Compound & Space group & Functional & Hole mass (harmonic mean over directions) [m_e] \\
\hline
CaZrRhAl & F-43m & mBJ & 0.438 \\
Mo$_3$S$_3$Se$_2$Te & Cm, No. 8 & rev-vdW-DF2 & 0.976 \\
ordered AuSI$_{0.75}$Br$_{0.25}$ & P1, No. 1 & optB86b-vdW & 1.039 \\
ordered CaZn$_{1.5}$Cd$_{0.5}$Se$_2$Te & P1, No. 1 & r2SCAN meta-GGA & 0.361 \\